Calculated properties

r2SCAN-L predicts that MgLaIrGe2 (space group I-4m2) has a formation energy of -0.70 eV/atom.